Calculated properties

Compound & System & Theory & Remark & Segregation energy for the energetically preferred site, interstitial solute in bulk CoSi2 as reference (negative = stable segregation) [eV] \\
\hline
interfacial boron interstitial in coincidence-matched CoSi2(111)/3C-SiC(111) with Si termination on both slabs & 1 solute per 1.10 nm², 9:13 surface unit cell match, twist angle 13.9°, SiC strain 1.5% and 1.5% & r2SCAN & not checked against measurements; an idealized interface, with no sites tried inside the SiC & -3.03 \\
O interstitial at the coincidence-site interface between Si-terminated CoSi2(111) and N-terminated WC-type TaN(0001) & 1 solute per 0.86 nm², 7:12 surface unit cell match, twist angle 10.9°, TaN strain -2.2% and -2.2% & RPBE & not checked against measurements; an idealized interface, with no sites tried inside the TaN; a lower structure may exist; the clean interface may be only metastable & -1.30 \\